First-principles data

Compound & Symmetry & System & Method & Remark & Result & lab value \\
\hline
D019 WIr3 & P6_3/mmc, #194 & - & mTASK & - & near-Fermi-level density of states (DOS, window half-width ≈ 0.4 eV) 0.516 states/eV per atom & - \\
Co2NiPtCu6 & Pm, #6 & - & PBEsol & - & formation energy from the elements 0.0 eV per atom & - \\
ZrSnO4 & P-42_1m, #113 & 2 + 2 superlattice & PBEsol & - & mean atomic volume 13 Å^3/atom & - \\
SrMgNiPdSi2 & P2/m, #10 & 1 + 1 superlattice & SevenNet-0 (machine-learned potential) & - & bulk modulus K 79 GPa & - \\
ordered Ba0.5Sr0.5Ni3 & R-3m, #166 & 1 + 1 superlattice & WC & doubtful & near-Fermi-level density of states (DOS, window half-width ≈ 0.4 eV) 1.266 states/eV per atom & - \\
SrPt3C & P4mm, #99 & - & PBEsol & - & formation energy from the elements -0.2 eV per atom & - \\
Cs2LuScTe4 & R-3m & 1 + 1 superlattice & HSE12s & - & calculated electronic band gap 1.8 eV & - \\
ordered Cs0.5Rb0.5AgCdSe2 & P-4m2, #115 & 1 + 1 superlattice & LDA & - & average electron effective mass 0.11 m₀ & - \\
TlAgSe & P4/nmm, #129 & - & PBEsol & - & median optical transition energy 2.142 eV & - \\
ordered Hf0.5Zr0.5NiAuSi2 & P-4m2, #115 & 1 + 1 superlattice & PBEsol & - & near-Fermi-level density of states (DOS, window half-width ≈ 0.4 eV) 0.373 states/eV per atom; VRH shear modulus G 58.77 GPa; E_Hill 158.4 GPa; Voigt-Reuss-Hill Poisson ratio ν_VRH 0.348; longitudinal sound speed in the polycrystalline material 5.039 km/s; transverse acoustic velocity v_T in polycrystalline form 2.436 km/s & - \\
NbAsP & Cm, #8 & - & HISS & - & mean atomic volume 17 Å^3/atom & - \\
RbCs2Cu3P2 & R-3m, #166 & - & PET-OMat-S+D3(BJ) (machine-learned potential) & - & formation energy from the elements -0.2 eV per atom & - \\
BaGaSnH & P3m1, #156 & - & HSE06 & - & calculated electronic band gap 0.9 eV & - \\
Fe3Co2Ir2Cu & P4mm, #99 & 1 + 1 superlattice & MACE-MPA-0 (machine-learned potential) & - & mean atomic volume 13 Å^3/atom & - \\
ScNi4Zn & F-43m, #216 & - & MS2 & - & near-Fermi-level density of states (DOS, window half-width ≈ 0.4 eV) 0.657 states/eV per atom & - \\
ordered ZrIn0.5Al0.5 & Cmmm, #65 & - & PBEsol & - & formation energy from the elements -0.4 eV per atom & - \\
ordered Cr2As0.5P0.5 & P4/nmm, #129 & 2 + 2 superlattice & r²SCAN & not the ground state; doubtful & Θ_D (elastic) 425.4 K & - \\
SrAg2Al & Cmcm, #63 & - & r²SCAN & - & near-Fermi-level density of states (DOS, window half-width ≈ 0.4 eV) 0.486 states/eV per atom & - \\
ordered KBr0.5Cl0.5 & P4/mmm, #123 & 1 + 1 superlattice & r²SCAN & - & calculated electronic band gap 5.4 eV & - \\
Cu3FeSe4 & P-43m, #215 & - & HISS & - & mean atomic volume 22 Å^3/atom & - \\
ordered Hf0.5Zr0.5NiCuAl & P-3m1, #164 & 2 + 2 superlattice & r²SCAN & - & calculated electronic band gap 0.0 eV & - \\
Os4Ga & I4/m, #87 & - & PET-MAD-S 1.6 (machine-learned potential) & - & formation energy from the elements 0.2 eV per atom & - \\
ScRuGa & Imma, #74 & - & r²SCAN & - & a-axis length 5.208 Å; b 5.486 Å; cell parameter along the c axis 6.868 Å; theoretical density 7.303 g/cm³; mean nearest-neighbour distance 2.646 Å; average distance d_avg from Ru to the 12 nearest atoms 2.812 Å & - \\
Mo2CoNi & I4/mmm & - & PBEsol & - & elastic stiffness coefficient c44 174.2 GPa; Voigt-Reuss-Hill Poisson ratio ν_VRH 0.306 & - \\
ZrSnSSe3 & Cm, #8 & - & HSE06+D3(BJ) & - & formation energy from the elements -1.0 eV per atom & - \\
NaAgCu2Zr2S6 & C2/m, #12 & 2 + 2 superlattice & PBEsol & - & calculated electronic band gap 0.5 eV & - \\
Si4N4SO & Cm, #8 & - & PBEsol & - & formation energy from the elements -1.4 eV per atom & - \\
ZrScAl & P3m1 & 4 + 4 superlattice & MACE-MPA-0 (machine-learned potential) & - & mean atomic volume 21 Å^3/atom & - \\
ordered Hf0.5Ti0.5Cr2 & F-43m, #216 & 1 + 1 superlattice & HSE06 & - & calculated electronic band gap 0.0 eV & - \\
ordered Hf0.5Zr0.5N & P6_3/mmc, #194 & - & PBEsol & - & formation energy from the elements -2.0 eV per atom & - \\
SnPbMg2Se2Te2 & P3m1 & 2 + 2 superlattice & HSE06 & - & average electron effective mass 0.37 m₀ & - \\
hexagonal hafnium diboride & - & - & LDA & - & elastic stiffness coefficient c33 520.7 GPa; elastic stiffness coefficient c44 295.3 GPa; Voigt-Reuss-Hill Poisson ratio ν_VRH 0.138; longitudinal sound speed in the polycrystalline material 7.434 km/s; transverse acoustic velocity v_T in polycrystalline form 4.818 km/s; Θ_D (elastic) 742.8 K & Poisson's ratio = 0.12 (AlB2 type), Debye temperature = 550 K \\